- NiVO3 [Cmcm]: r2SCAN+U enthalpy of formation -1.93 eV per atom
- Rb2Ge2O3 [I213]: r2SCAN+rVV10 enthalpy of formation -1.62 eV per atom